In₄Co₆AgAu (P3m1, No. 156) | vdW-DF2 | net spin moment: 0.56 μB per atom
TaW3S4Se4 (Imm2) | HISS | calculated band gap Eg: 0.00 eV
Zr₅N₄ (R3̄m, No. 166) | r2SCAN | mean atomic volume: 13.4 A^3/atom
TiW₃Zr₂C₆ (P4mm, No. 99), +2% (100) biaxial strain | r2SCAN | calculated band gap Eg: 0.00 eV